Computed values

When tetragonal Al4PtPd3Ca2 in P-4m2 is calculated with DFT (r2SCAN), the mean Bader basin volume (Ca) is 13.8 Å³, the mean Bader basin volume (Pd) is 31.1 Å³, the mean Bader basin volume (Pt) is 30.2 Å³ and the mean Bader basin volume (Al) is 9.4 Å³.

When orthorhombic GaPtSc in Pnma is calculated with DFT (r2SCAN), the mean Bader basin volume (Sc) is 10.8 Å³, the mean Bader basin volume (Pt) is 26.0 Å³ and the mean Bader basin volume (Ga) is 14.9 Å³.

We ran r2SCAN+rVV10 on rhombohedral Ag8TeBr6 in R-3 and found that its mean Bader basin volume (Ag) is 20.3 Å³, its mean Bader basin volume (Te) is 29.1 Å³ and its mean Bader basin volume (Br) is 29.3 Å³.

When monoclinic C5H11CuNO7S in P21 is calculated with r2SCAN+rVV10, the mean Bader basin volume (N) is 9.7 Å³, the mean Bader basin volume (H) is 3.3 Å³, the mean Bader basin volume (Cu) is 9.5 Å³, the mean Bader basin volume (C) is 6.5 Å³, the mean Bader basin volume (O) is 16.7 Å³ and the mean Bader basin volume (S) is 26.8 Å³.

When MgMn5Br12 in C2/m is calculated with r2SCAN+U+rVV10, the mean Bader basin volume (Mg) is 5.9 Å³, the mean Bader basin volume (Mn) is 12.1 Å³ and the mean Bader basin volume (Br) is 34.7 Å³.

When tetragonal VCs3Cl7 in P4/mbm is calculated with r2SCAN+U+rVV10, the mean Bader basin volume (Cs) is 37.9 Å³, the mean Bader basin volume (V) is 8.2 Å³ and the mean Bader basin volume (Cl) is 31.7 Å³.

We ran DFT (r2SCAN) on tetragonal NiSrAsH in P4/nmm and found that its mean Bader basin volume (Sr) is 18.4 Å³, its mean Bader basin volume (Ni) is 13.6 Å³, its mean Bader basin volume (As) is 24.9 Å³ and its mean Bader basin volume (H) is 12.0 Å³.

When orthorhombic Sn2Ga2Sr3 in Immm is calculated with DFT (r2SCAN), the mean Bader basin volume (Sr) is 22.3 Å³, the mean Bader basin volume (Ga) is 28.5 Å³ and the mean Bader basin volume (Sn) is 46.5 Å³.

When C10H4BrFO3 in P212121 is calculated with r2SCAN+rVV10, the mean Bader basin volume (C) is 8.9 Å³, the mean Bader basin volume (H) is 5.9 Å³, the mean Bader basin volume (O) is 16.3 Å³, the mean Bader basin volume (Br) is 36.5 Å³ and the mean Bader basin volume (F) is 15.5 Å³.

We ran DFT (r2SCAN) on monoclinic Au2Pd3Sc2 in C2/m and found that its mean Bader basin volume (Sc) is 10.2 Å³, its mean Bader basin volume (Pd) is 17.9 Å³ and its mean Bader basin volume (Au) is 21.9 Å³.

When orthorhombic InPd3Mg2Y3 in Amm2 is calculated with DFT (r2SCAN), the mean Bader basin volume (Y) is 16.9 Å³, the mean Bader basin volume (Mg) is 8.0 Å³, the mean Bader basin volume (Pd) is 34.4 Å³ and the mean Bader basin volume (In) is 25.5 Å³.

When InTi2(PO4)3 in R-3c is calculated with r2SCAN+U, the mean Bader basin volume (In) is 27.6 Å³, the mean Bader basin volume (Ti) is 6.8 Å³, the mean Bader basin volume (P) is 2.7 Å³ and the mean Bader basin volume (O) is 15.5 Å³.

When tetragonal In2IrCo2Sc5 in P4/mbm is calculated with DFT (r2SCAN), the mean Bader basin volume (Sc) is 11.6 Å³, the mean Bader basin volume (Co) is 21.2 Å³, the mean Bader basin volume (Ir) is 30.0 Å³ and the mean Bader basin volume (In) is 28.9 Å³.

When tetragonal Al12La in I4/mmm is calculated with DFT (r2SCAN), the mean Bader basin volume (La) is 22.5 Å³ and the mean Bader basin volume (Al) is 17.3 Å³.

We ran DFT (r2SCAN) on tetragonal Ac4KF13 in I-4 and found that its mean Bader basin volume (K) is 18.3 Å³, its mean Bader basin volume (Ac) is 20.1 Å³ and its mean Bader basin volume (F) is 13.9 Å³.

We ran DFT (r2SCAN) on tetragonal CuPd14Ta in P4/mmm and found that its mean Bader basin volume (Ta) is 12.4 Å³, its mean Bader basin volume (Pd) is 15.3 Å³ and its mean Bader basin volume (Cu) is 11.3 Å³.

When thortveitite-type Ca2As2O7 in C2/m is calculated with DFT (r2SCAN), the mean Bader basin volume (Ca) is 12.4 Å³, the mean Bader basin volume (As) is 7.5 Å³ and the mean Bader basin volume (O) is 17.0 Å³.

When CsCePdCl6 in C2 is calculated with r2SCAN+U, the mean Bader basin volume (Cs) is 39.1 Å³, the mean Bader basin volume (Ce) is 20.7 Å³, the mean Bader basin volume (Pd) is 18.2 Å³ and the mean Bader basin volume (Cl) is 32.6 Å³.

When hexagonal BiCuMg14 in P-6m2 is calculated with DFT (r2SCAN), the mean Bader basin volume (Mg) is 13.0 Å³, the mean Bader basin volume (Cu) is 43.8 Å³ and the mean Bader basin volume (Bi) is 51.5 Å³.

We ran DFT (r2SCAN) on ScTi2N in Cmmm and found that its mean Bader basin volume (Sc) is 12.3 Å³, its mean Bader basin volume (Ti) is 17.7 Å³ and its mean Bader basin volume (N) is 12.8 Å³.

We ran DFT (r2SCAN) on tetragonal InTiZr2O in P4/mmm and found that its mean Bader basin volume (Zr) is 17.0 Å³, its mean Bader basin volume (Ti) is 13.8 Å³, its mean Bader basin volume (In) is 27.2 Å³ and its mean Bader basin volume (O) is 10.2 Å³.

When monoclinic ZrTl2CsBr8 in P2/m is calculated with r2SCAN+rVV10, the mean Bader basin volume (Cs) is 39.1 Å³, the mean Bader basin volume (Tl) is 29.4 Å³, the mean Bader basin volume (Zr) is 12.6 Å³ and the mean Bader basin volume (Br) is 35.6 Å³.

We ran DFT (r2SCAN) on orthorhombic Bi5Rh3Ce2 in Cmc21 and found that its mean Bader basin volume (Ce) is 22.1 Å³, its mean Bader basin volume (Rh) is 21.8 Å³ and its mean Bader basin volume (Bi) is 26.9 Å³.

When orthorhombic Ir3NiHf8 in C222 is calculated with DFT (r2SCAN), the mean Bader basin volume (Hf) is 17.1 Å³, the mean Bader basin volume (Ni) is 18.8 Å³ and the mean Bader basin volume (Ir) is 25.5 Å³.